Simulation summary

## clean ruthenium (0001) surface, reaction [C4H9S]* + CoCp(CO)2 → [C4H9S]Co(C5H5)(CO)* + CO (CoCp(CO)2 = dicarbonyl(cyclopentadienyl)cobalt) at a full inhibitor layer of butanethiol (bound by BuSH → C4H9S* + ½ H2; 5.7 per nm²), less one molecule per cell,, 10 Pa gas pressure, 1.57 nm² cell
transition-state theory on rev-vdW-DF2//r2SCAN+rVV10 results
remark: not checked against measurements; a spectator ligand has slipped on or left its metal; from a constrained structure, not a true saddle; other bonds change too; the top may be a constrained point on the way into the layer; with estimated vibrations
log₁₀ of the net reaction rate per surface site (s⁻¹) at 150 °C, side reactions ignored: -12.3
log₁₀ of the net reaction rate per surface site (s⁻¹) at 250 °C, side reactions ignored: -10.2
log₁₀ of the net reaction rate per surface site (s⁻¹) at 350 °C, side reactions ignored: -8.7

## methylated a-SiO$_{2}$ (SiOCH model) with 2.8 Si-CH$_{3}$ and 1.4 OH per nm², reaction C4H10O3P* + H2 → BuPO3H2 + H* at a full inhibitor layer of butylphosphonic acid (bound by BuPO3H2 + OH* → PC4H10O3* + H2O; 0.7 per nm²), 10 Pa gas pressure, 1.45 nm² cell
transition-state theory on HSE06-D3(BJ)//r2SCAN+rVV10 results
remark: r2SCAN+rVV10 missed its lab check on layers' densities and losses; one patch of a glass that a learned potential made; the slab may have a lower form
log₁₀ of the net reaction rate per surface site (s⁻¹) at 150 °C, side reactions ignored: -17.0
log₁₀ of the net reaction rate per surface site (s⁻¹) at 250 °C, side reactions ignored: -13.4
log₁₀ of the net reaction rate per surface site (s⁻¹) at 350 °C, side reactions ignored: -10.9
log₁₀ of the net reaction rate per surface site (s⁻¹) at 450 °C, side reactions ignored: -9.1